Computed values

Crystal & Space group & System & Theory & Defect formation enthalpy ΔH$_{f}$ [eV] \\
\hline
F$_{7}$FrTl$_{2}$ & #65 & neutral vacant F site (5-fold site), 30-site supercell, all Δμ = 0 relative to the elemental phases & DFT-PBEsol & 2.4 \\